First-principles data

AlB₂InSb₄ (space group I4̄2m, #121) / MACE-MPA-0 (machine-learned potential) (remark: doubtful: it relaxed to a cell whose proportions differ from the given one's by over 8%) / shear modulus (Hill average): 20.17 GPa / Young's modulus (Hill average): 54.59 GPa / elastic constant C11: 73.48 GPa / elastic constant C12: 44.85 GPa / elastic constant C13: 61.08 GPa / elastic constant C33: 105.3 GPa
Cu₇W (space group Fm3̄m, #225) / PET-OMat-S (machine-learned potential) / volume: 12.6 Å³/atom
Co₄EuSb₃ (space group P4/mmm, #123) / MS-PBEl / density of states within about 0.2 eV of the Fermi level: 0.711 states/eV per atom / spin polarisation near the Fermi level: 20.17 % / largest spin moment on one atom: 6.585 μB
CsFeI₃ (space group P6₃/mmc, #194), nonmagnetic calculation / DFT-PBEsol (remark: doubtful: two programs disagree under PBEsol) / energy relative to the ferromagnetic start: 588.2 meV per Fe atom
Ca2Ti2SnO8 (space group C2/m), +3% uniaxial strain along [001] / DFT-PBEsol / calculated band gap: 3.01 eV
TiSOCl6 (space group P-1), -1% biaxial strain in the (001) plane / r2SCAN+D3(BJ) / longest distance from S to its first shell of neighbours: 1.460 Å / strain normal to the (001) plane: 0.829 %
Bi6TeO12 (space group R-3) / DFT (r2SCAN) / volume: 15.6 Å³/atom
C₅FeO₅ (space group C2/c, #15) / HSE06+D3 / calculated band gap: 4.90 eV
Cs₄K₂PSb (space group P6̄m2, #187), -1% uniaxial strain parallel to [0001] / hybrid DFT (HSE06) / lattice constant a: 6.089 Å / lattice constant c: 11.64 Å / density: 3.389 g/cm³ / mean distance to the nearest neighbour: 3.638 Å / shortest distance from Cs to its first shell of neighbours: 3.725 Å / longest distance from Cs to its first shell of neighbours: 4.057 Å
AsGa₂Sb (space group Imm2, #44) / DFT-PBEsol (remark: doubtful: a label or description may not fit the structure that was computed) / energy relative to the Cmmm order: 14.87 meV/atom
AlLaRu (space group C2/m, #12) / hybrid DFT (HSE06) / volume: 22.0 Å³/atom
Al₁₀NbNi₂TaTi₂ (space group I4/mmm, #139) / DFT-PBEsol / bulk modulus: 131 GPa
Co₄CuPt₅ (space group P4/mmm, #123), +3% biaxial strain parallel to (001), zero out-of-plane strain / hybrid DFT (HSE06) / density of states within about 0.2 eV of the Fermi level: 0.379 states/eV per atom / spin polarisation near the Fermi level: -39.22 % / largest spin moment on one atom: 2.444 μB
SnVPt2Se8 (space group P2/m) / rVV10 / magnetic moment: 0.11 μB/atom
MnPtZn₂ (space group I4/mmm, #139), at 3 GPa / DFT (LDA) / density of states within about 0.2 eV of the Fermi level: 0.503 states/eV per atom / mean Fermi velocity: 4.033 10⁵ m/s / spin polarisation near the Fermi level: -54.30 % / largest spin moment on one atom: 3.349 μB
CuFeBr2I2 (space group P1) / PET-OMat-S (machine-learned potential) / volume: 35.9 Å³/atom